{"formula": "reaction Ru(hfac)2(CO)2* → Ru(hfac)(CO)2* + hfac* on Ru(0001) precovered with 3.8 CO per nm²", "case": "1.59 nm² cell, hfac: hexafluoroacetylacetonate", "xc": "rev-vdW-DF2", "remark": "a lower path may have been missed; DFT didn't follow the whole path; an earlier saddle may be higher", "Ru-O bond length in the transition state (breaking bond) [Å]": 3.04, "absolute value of the transition-state imaginary frequency, frozen slab [cm⁻¹]": 29, "net Bader charge of the adsorbate at the transition state [e]": -1.76, "ZPE correction to E_a,fwd [eV]": -0.06}